| Compound | Space group | Method | Remark | Result |
|---|---|---|---|---|
| yttrium manganese iron oxide (Y₂MnFeO₆) | P2₁/c | a study of an altermagnet's splitting in HSE06 (with r2SCAN+U's k-mesh correction) | from a coarse k-mesh | mean altermagnetic splitting in HSE06 0.127 eV |
| potassium iron chromium oxide (KFeCr₂O₈) | C2/m | r2SCAN+U | - | largest atomic moment 3.99 μB; magnetisation 0.00 T; lead of parallel spins over the best other order -7 meV per magnetic atom |
| Ca₃Al₂Si₂B₁₂ | I4/mmm | r2SCAN meta-GGA | - | net moment 0.00 μB per atom |
| sodium beryllium arsenide (NaBeAs) | P4/nmm | r2SCAN+rVV10 | - | energy of formation -0.51 eV per atom |